| compound | symmetry | theory | result |
|---|---|---|---|
| NbSI | F-43m | r2SCAN+rVV10 | electric field gradient (EFG) Vzz at niobium nuclei 3.36 ×10²¹ V/m²; Nb quadrupolar asymmetry parameter ηQ 0.50; magnitude of e²qQ/h at the Nb site 26.0 MHz; highest-frequency Nb NQR line 4.25 MHz; electric field gradient (EFG) Vzz at sulfur nuclei -1.88 ×10²¹ V/m²; S quadrupolar asymmetry parameter ηQ 0.44 |
| ScIrZn | P6̄2m | r2SCAN | electric field gradient (EFG) Vzz at scandium nuclei -2.23 ×10²¹ V/m²; Sc quadrupolar asymmetry parameter ηQ 0.96; magnitude of e²qQ/h at the Sc site 11.9 MHz; highest-frequency Sc NQR line 2.29 MHz; electric field gradient (EFG) Vzz at zinc nuclei 5.56 ×10²¹ V/m²; Zn quadrupolar asymmetry parameter ηQ 0.76 |
| La₂IrIn | P4/mmm | r2SCAN | electric field gradient (EFG) Vzz at lanthanum nuclei -1.92 ×10²¹ V/m²; La quadrupolar asymmetry parameter ηQ 0.00; magnitude of e²qQ/h at the La site 9.57 MHz; highest-frequency La NQR line 2.05 MHz; electric field gradient (EFG) Vzz at indium nuclei -12.4 ×10²¹ V/m²; In quadrupolar asymmetry parameter ηQ 0.00 |
| SrMgPdZn2 | Imm2 | r2SCAN | electric field gradient (EFG) Vzz at strontium nuclei 3.99 ×10²¹ V/m²; Sr quadrupolar asymmetry parameter ηQ 0.30; magnitude of e²qQ/h at the Sr site 29.4 MHz; highest-frequency Sr NQR line 4.87 MHz; electric field gradient (EFG) Vzz at magnesium nuclei -0.49 ×10²¹ V/m²; Mg quadrupolar asymmetry parameter ηQ 0.96 |
| Co(C₂H₈N₂)(C₂O₄) | P1̄ | r2SCAN+rVV10 | electric field gradient (EFG) Vzz at nitrogen nuclei -6.79 ×10²¹ V/m²; N quadrupolar asymmetry parameter ηQ 0.32; magnitude of e²qQ/h at the N site 3.35 MHz; highest-frequency N NQR line 2.78 MHz; electric field gradient (EFG) Vzz at cobalt nuclei -9.89 ×10²¹ V/m²; Co quadrupolar asymmetry parameter ηQ 0.93 |
| MoFe₂Ni | P4/mmm | r2SCAN | electric field gradient (EFG) Vzz at molybdenum nuclei 0.26 ×10²¹ V/m²; Mo quadrupolar asymmetry parameter ηQ 0.00; magnitude of e²qQ/h at the Mo site 0.140 MHz; highest-frequency Mo NQR line 0.042 MHz; electric field gradient (EFG) Vzz at iron nuclei -1.03 ×10²¹ V/m²; Fe quadrupolar asymmetry parameter ηQ 0.77 |
| Sr₂Ag₆GaAl | C2/m | r2SCAN | electric field gradient (EFG) Vzz at strontium nuclei 2.58 ×10²¹ V/m²; Sr quadrupolar asymmetry parameter ηQ 0.27; magnitude of e²qQ/h at the Sr site 19.0 MHz; highest-frequency Sr NQR line 3.15 MHz; electric field gradient (EFG) Vzz at gallium nuclei 5.75 ×10²¹ V/m²; Ga quadrupolar asymmetry parameter ηQ 0.23 |
| Rb₂BiSbO₄ | C2 | r2SCAN | electric field gradient (EFG) Vzz at bismuth nuclei -63.9 ×10²¹ V/m²; Bi quadrupolar asymmetry parameter ηQ 0.90; magnitude of e²qQ/h at the Bi site 652 MHz; highest-frequency Bi NQR line 101 MHz; electric field gradient (EFG) Vzz at antimony nuclei -41.0 ×10²¹ V/m²; Sb quadrupolar asymmetry parameter ηQ 0.61 |
| CsC4O3N2H4I | P-1 | r2SCAN | electric field gradient (EFG) Vzz at cesium nuclei 3.32 ×10²¹ V/m²; Cs quadrupolar asymmetry parameter ηQ 0.56; magnitude of e²qQ/h at the Cs site 0.275 MHz; highest-frequency Cs NQR line 0.057 MHz; electric field gradient (EFG) Vzz at iodine nuclei 5.85 ×10²¹ V/m²; I quadrupolar asymmetry parameter ηQ 0.32 |
| Cs₂NaCoH₆ | P3̄m1 | r2SCAN | electric field gradient (EFG) Vzz at hydrogen nuclei 0.94 ×10²¹ V/m²; H quadrupolar asymmetry parameter ηQ 0.16; magnitude of e²qQ/h at the H site 0.065 MHz; highest-frequency H NQR line 0.051 MHz |
| Sr₂ScO₃I | P4/nmm | r2SCAN+rVV10 | electric field gradient (EFG) Vzz at scandium nuclei 5.49 ×10²¹ V/m²; Sc quadrupolar asymmetry parameter ηQ 0.00; magnitude of e²qQ/h at the Sc site 29.2 MHz; highest-frequency Sc NQR line 6.26 MHz; electric field gradient (EFG) Vzz at iodine nuclei 5.87 ×10²¹ V/m²; I quadrupolar asymmetry parameter ηQ 0.00 |
| C₁₇H₁₅BrO₃S | P1̄ | r2SCAN+rVV10 | electric field gradient (EFG) Vzz at sulfur nuclei 1.57 ×10²¹ V/m²; S quadrupolar asymmetry parameter ηQ 0.37; magnitude of e²qQ/h at the S site 2.64 MHz; highest-frequency S NQR line 1.35 MHz; electric field gradient (EFG) Vzz at bromine nuclei 72.7 ×10²¹ V/m²; Br quadrupolar asymmetry parameter ηQ 0.06 |